Simulation summary

CaRuPb₂O₆ (R3̄), ordered R3̄ structure with 50% unlike-atom pairs / PBEsol / net magnetization: 0.19 μ_B/atom
cesium hexafluoromanganate(IV) (Cs₂MnF₆) (P3̄m1), under biaxial strain of -2% in the (0001) plane / HSE06 / net magnetization: 0.33 μ_B/atom